First-principles data

crystal	space group	functional	energy above hull [meV/atom]	cohesive energy [eV/atom]	density [g/cm³]	formation energy with spin-orbit coupling [eV/atom]
ReS2O9Cl	P-1	r2SCAN+rVV10	0.0	4.49	3.72	-1.316